bare silicon (001) surface with a 2×1 reconstruction, band of the scissor of AsH2 bonded to Si (one mode per cell) at the reacting site after the step AsH3(g) → AsH2* + H* (at the two atoms of one dimer (bare Si and bare Si)), in-plane cell area of 2.4 nm² by r2SCAN+rVV10 (remark: not checked against measurements; this method's intensities are noisy on Si and Ge, and weak ones by twofold or more; the product may have lower forms) → integrated IR absorption intensity per cell, polarised along the surface normal 0.3 km/mol
hydroxylated α-Al2O3(0001) slab bearing 15.3 bridging OH per square nanometer of surface, band of the symmetric C-H stretch of CH3 bonded to O (one mode per cell) at the reacting site after the step O-H* + Hf(MeCp)2Me(OMe) → O-Hf(MeCp)2(OMe)* + CH4, in-plane cell area of 1.4 nm² by r2SCAN+rVV10 (remark: not checked against measurements; the product may have lower forms) → integrated IR absorption intensity per cell, polarised along the surface normal 0.1 km/mol
H-saturated Ge(100)-2×1 (two H per dimer, one on each Ge), band of the symmetric C-H stretch of CH2 bonded to C and N (2 modes per cell) at the reacting site after the step Ge-H* + Hf(NEtMe)4 → Ge-Hf(NEtMe)3* + HNEtMe, in-plane cell area of 1.3 nm² by r2SCAN+rVV10 (remark: not checked against measurements; this method's intensities are noisy on Si and Ge, and weak ones by twofold or more; the product may have lower forms) → integrated IR absorption intensity per cell, polarised along the surface normal 2.9 km/mol
clean Si0.5Ge0.5(001)-2×1, band of the antisymmetric As-H stretch of AsH2 bonded to Si (one mode per cell) at the reacting site after the step AsH3(g) → AsH2* + H* (at the two atoms of one dimer (bare Si and bare Si)), in-plane cell area of 2.5 nm² by r2SCAN+rVV10 (remark: not checked against measurements; this method's intensities are noisy on Si and Ge, and weak ones by twofold or more; the product may have lower forms) → integrated IR absorption intensity per cell, polarised along the surface normal 4.3 km/mol
hydroxylated MgO(111), with 13.1 bridging OH per nm², band of the rock of CH3 bonded to Si (the 2nd highest in wavenumber of 3 such; 2 modes per cell) at the reacting site after the step O-H* + SiMe3(NMe2) → O-SiMe3* + HNMe2, 0.9 nm² cell by rev-vdW-DF2 (remark: not checked against measurements; the product may have lower forms) → integrated IR absorption intensity per cell, polarised along the surface normal 0.0 km/mol
β-Si3N4(0001) with 6.0 NH2 and 6.0 NH per nm², band of the symmetric N-H stretch of weakly hydrogen-bonded NH2 bonded to Si (5 modes per cell) at the reacting site before the step N-H* + Hf(NMe2)4 → N-Hf(NMe2)3* + HNMe2, 1.5 nm² cell by PBEsol (remark: not checked against measurements; rough, from few k-points) → IIR per cell (in-plane, x + y) 1200 km/mol
AlN(10-10) passivated with one NH2 group on every outermost Al and one H atom on every outermost N, band of the umbrella of CH3 bonded to C (mixed with the wag of CH2 bonded to C and N; 4 modes per cell) at the reacting site after the step N-H* + Hf(NEtMe)4 → N-Hf(NEtMe)3* + HNEtMe, in-plane cell area of 0.9 nm² by PBEsol (remark: not checked against measurements; the product may have lower forms; rough, from few k-points) → IIR per cell (in-plane, x + y) 110 km/mol
OH-terminated amorphous SiO2 (4.1 OH nm⁻²), band of the Si-O stretch of O bonded to Hf and Si (mixed with the Si-O stretch of OH bonded to Si; motion of the slab's own bonds; one mode per cell) at the reacting site before the step O-H* + O-Hf(C5H5)(NMe2)2* → (O)2Hf(C5H5)(NMe2)* + HNMe2 (earlier: HfCp(NMe2)3 binds at O-H and loses NMe2 as HNMe2), in-plane cell area of 1.5 nm² by rev-vdW-DF2 (remark: not checked against measurements; one small patch, and a learned potential made the glass) → integrated IR absorption intensity per cell, polarised along the surface normal 41 km/mol
4H-SiC(0001):H (1 H per top Si), band of the antisymmetric deformation of CH3 bonded to Si (6 modes per cell) at the reacting site after the step Si-H* + SiMe3(NMe2) → Si-SiMe3* + HNMe2, in-plane cell area of 1.0 nm² by PBEsol (remark: not checked against measurements; the product may have lower forms; rough, from few k-points) → IIR per cell (in-plane, x + y) 29 km/mol
clean Ru(0001), band of the Mo-O stretch of O bonded to Mo and Ru (one mode per cell) at the reacting site after the step MoOCl4 → MoOCl3* + Cl*, in-plane cell area of 1.0 nm² by r2SCAN+rVV10 (remark: not checked against measurements; the product may have lower forms) → integrated IR absorption intensity per cell, polarised along the surface normal 5.9 km/mol
hydroxylated wurtzite ZnO(10-10), with 3.0 terminal OH, 3.0 bridging OH and 3.0 H2O per nm², band of the Zn-O stretch of OH bonded to Zn (mixed with the torsion of OH bonded to Zn; 4 modes per cell), 1.3 nm² cell by PBEsol (remark: not checked against measurements) → integrated IR absorption intensity per cell, polarised along the surface normal 50 km/mol